Calculated properties

Within DFT (r2SCAN), Ta2IrAl3 in P63/mmc is found to have a density of 11.52 g/cm³, a mean distance to the nearest neighbour of 2.629 Å, a lattice constant a of 5.132 Å, a lattice constant c of 8.029 Å and a mean distance from the Ir site to its 6 nearest neighbours of 2.511 Å.

Within hybrid DFT (HSE06), chalcopyrite CuGaS2 in I-42d is found to have a density of 4.337 g/cm³, a mean distance to the nearest neighbour of 2.298 Å, a lattice constant a of 5.360 Å, a lattice constant c of 10.52 Å and a mean distance from the Cu site to its 4 nearest neighbours of 2.324 Å. Experimentally, it has a density of 4.36 g/cm³ (gallite) and a = 5.35 Å (chalcopyrite, 300 K).

TlTaF6 in R-3m was studied in hybrid DFT (HSE06), where its density equals 5.454 g/cm³, its mean distance to the nearest neighbour equals 2.076 Å, its lattice constant a equals 5.723 Å and its mean distance from the Tl site to its 12 nearest neighbours equals 3.264 Å.

NaSc2SbO6 in R3 was studied in DFT-PBEsol, where its density equals 4.510 g/cm³, its mean distance to the nearest neighbour equals 2.043 Å, its lattice constant a equals 5.388 Å, its lattice constant c equals 14.53 Å and its mean distance from the Sb site to its 6 nearest neighbours equals 2.010 Å.

Within DFT (r2SCAN), WPbO4 in P213 is found to have a density of 7.515 g/cm³, a mean distance to the nearest neighbour of 1.880 Å, a lattice constant a of 7.381 Å and a mean distance from the Pb site to its 3 nearest neighbours of 2.347 Å. In the lab, WPbO4 (I41/a) shows a density of 8.24 g/cm³.

Within r2SCAN+D3(BJ), HfH2S2 in C2/m is found to have a density of 4.293 g/cm³, a mean distance to the nearest neighbour of 1.819 Å, a lattice constant a of 6.274 Å, a lattice constant b of 3.624 Å, a β of the conventional cell of 91.11 ° and a mean distance from the S site to its 3 nearest neighbours of 2.535 Å.

Within DFT (r2SCAN), Fe7Ni2 in P-31m is found to have a density of 7.971 g/cm³, a mean distance to the nearest neighbour of 2.491 Å, a lattice constant a of 4.506 Å, a lattice constant c of 6.023 Å and a mean distance from the Fe site to its 12 nearest neighbours of 2.557 Å.

Within DFT-PBEsol, Cd3WN4 in I-42m is found to have a density of 7.918 g/cm³, a mean distance to the nearest neighbour of 2.016 Å, a lattice constant a of 4.982 Å, a lattice constant c of 9.754 Å and a mean distance from the Cd site to its 4 nearest neighbours of 2.244 Å.

Within DFT-PBEsol, Co3Ge2S2 in R-3m is found to have a density of 6.923 g/cm³, a mean distance to the nearest neighbour of 2.244 Å, a lattice constant a of 5.107 Å, a lattice constant c of 12.30 Å and a mean distance from the Ge site to its first shell of neighbours of 2.544 Å.

Li2HgSiS3Se in Cm was studied in DFT-PBEsol, where its density equals 4.124 g/cm³, its mean distance to the nearest neighbour equals 2.270 Å, its lattice constant a equals 7.846 Å, its lattice constant b equals 7.753 Å, its lattice constant c equals 6.742 Å and its β of the conventional cell equals 124.9 °.

SrCuSn2Ge in I4mm was studied in DFT (r2SCAN), where its density equals 6.457 g/cm³, its mean distance to the nearest neighbour equals 2.727 Å, its lattice constant a equals 4.734 Å, its lattice constant c equals 10.58 Å and its mean distance from the Cu site to its 5 nearest neighbours equals 2.619 Å.

Ba2ScTaO6 in Pmm2 was studied in DFT-PBEsol, where its density equals 7.167 g/cm³, its mean distance to the nearest neighbour equals 2.155 Å, its lattice constant a equals 4.083 Å, its lattice constant b equals 8.274 Å, its lattice constant c equals 4.091 Å and its mean distance from the Sc site to its 5 nearest neighbours equals 2.073 Å.

Within r2SCAN+rVV10, Mg2Cu3ZnO6 in Pm is found to have a density of 5.726 g/cm³, a mean distance to the nearest neighbour of 1.961 Å, a lattice constant a of 3.100 Å, a lattice constant b of 4.053 Å, a lattice constant c of 9.297 Å and a β of the conventional cell of 95.91 °.

Within DFT-PBEsol, LaMgHfAs3 in P21/m is found to have a density of 6.969 g/cm³, a mean distance to the nearest neighbour of 2.661 Å, a lattice constant a of 7.601 Å, a lattice constant b of 4.073 Å, a lattice constant c of 9.135 Å and a β of the conventional cell of 107.4 °.

Within DFT (r2SCAN), NbCo in P2/m is found to have a density of 9.085 g/cm³, a mean distance to the nearest neighbour of 2.585 Å, a lattice constant a of 4.647 Å, a lattice constant b of 2.739 Å, a lattice constant c of 6.814 Å and a β of the conventional cell of 106.2 °.

Pb2ZrSnO6 in P4/mmm was studied in DFT (r2SCAN), where its density equals 8.537 g/cm³, its mean distance to the nearest neighbour equals 2.216 Å, its lattice constant a equals 4.134 Å, its lattice constant c equals 8.197 Å and its mean distance from the Zr site to its 6 nearest neighbours equals 2.072 Å.